DFT results

Formula; Case; Functional; Remark; Log10 of the rate constant of the reaction from the adsorbed state in s⁻¹ (250 °C)
a-HfO2 with a surface OH coverage of 6.7 per nm²; "reaction [C3H4F3S]* + HfCl4 → Cl* + [C3H4F3S]HfCl3 at a full inhibitor layer of CF3C2H4SH (bound by CF3C2H4SH + OH* → C3H4SF3* + H2O; 3.3 per nm²), less one molecule per cell,, 1.19 nm² cell, gas at 10 Pa"; transition-state theory on HSE06-D3(BJ)//r2SCAN+rVV10; "not checked against measurements; from a constrained structure, not a true saddle; one patch of a glass that a learned potential made; the constraint may raise the top; the products lie above the transition state; with estimated vibrations"; -4.3
bare (110) face of tungsten; "reaction SiH3(NiPr2) → SiH3* + NiPr2* (SiH3(NiPr2) = (diisopropylamino)silane) at a full inhibitor layer of aniline (bound by aniline → C6H6N* + ½ H2; 2.7 per nm²), 1.48 nm² cell, gas at 10 Pa"; transition-state theory on rev-vdW-DF2//r2SCAN+rVV10; "not checked against measurements; from a constrained structure, not a true saddle; the inhibitors move aside, over an unknown barrier; with estimated vibrations"; -18.1